Simulation summary

Within PBEsol, a gallium substitutional on silicon (Ga_Si) (site 4 of 5) in Ge7Si5 (P3m1, No. 156) (1 in 15) is found to have a substitution energy of 0.27 eV.
Within r2SCAN+rVV10, TiZrSn2O6 (R3m, No. 160) (remark: doubtful) is found to have an average electron effective mass of 1.49 m₀.
A 2D slab of rhombohedral Bi2Se3 (3 layers) was studied in PBE, where its average electron effective mass equals 0.10 m₀.
the (100) Li2Ca surface (I4/mmm, No. 139) (17.1 Å film) was studied in PBE, where its electron work function equals 2.90 eV.
Within PET-OMat-S+D3(BJ) (machine-learned potential), BiSbSeTe2 (R3m, No. 160) is found to have a compression modulus of 44 GPa.
the (10-10) CdZn2Mg3Te6 surface (P31m, No. 157) (13.4 Å film) was studied in PBEsol, where its electron affinity χ equals 3.65 eV.
The (11-20) surface of Ga2PSb (R3m) (8.3 Å film) was studied in PET-OMAD-S (machine-learned potential), where its surface energy σ equals 0.53 J/m2.
Within PBE, the (11-20) surface of SnSiGe2 (R3m) (4.1 Å film, hydrogen-capped) is found to have a computed smallest direct gap of 2.006 eV.
A selenium substitutional on phosphorus (Se_P) (next to 4 Si) in CuSi2P3 (P3m1, No. 156) (1 in 12) was studied in PBE, where its electronic density of states near the Fermi level (within about 0.4 eV) equals 0.391 states/eV per atom.
A neutral Sc-on-In antisite in Sc3In2N5 (R-3m) (30-atom cell, from the pure elements) was studied in PBEsol, where its defect formation energy equals -4.42 eV.
the (100) PtNi surface (C2/m, No. 12) (17.4 Å film) was studied in PBE, where its magnetic moment per atom equals 0.56 μ_B/atom.
Within r2SCAN, a neutral H interstitial in alpha-LiH2N (I-4) (64-atom cell, from the pure elements) (remark: doubtful: it includes the strain energy of another functional's geometry) is found to have a defect formation energy of 2.44 eV.